r²SCAN run on strontium platinum titanium oxide Sr2PtTiO6 [I4/m, #87] finished: energy separation between the two highest valence bands = 0.00 eV
r2SCAN+rVV10 shifted to the HSE06 gap run on lithium scandium indium chloride LiScIn2Cl6 [Fm-3m, #225] finished: long-wavelength limit of the optical refractive index n∞ = 2.02, high-frequency dielectric constant ε∞ = 4.07, real part of the complex refractive index at 589 nm = 2.09, constringence = 21, direct optical absorption onset E_onset at 1 μm⁻¹ = 4.51 eV, calculated offset of the absorption onset above the band gap = 0.32 eV